Calculated properties

intermetallic NbRhAl₂ (P4/mmm) by DFT-HSE06 => electronic density of states near the Fermi level (within about 0.2 eV) 0.266 states/eV per atom, VRH shear modulus G 96.37 GPa, Hill-averaged Young's modulus 245.5 GPa, elastic constant C11 327.1 GPa, elastic constant C12 97.67 GPa, elastic constant C13 134.2 GPa